Computed values

crystal	functional	remark	diffusion barrier of the S interstitial or interstitialcy along [11-4] [eV]
S diffusion along the Σ9 (221)[1-10] symmetric tilt grain boundary in fcc Rh	r2SCAN meta-GGA	this method missed its lab check; may depend on the cell's width	3.11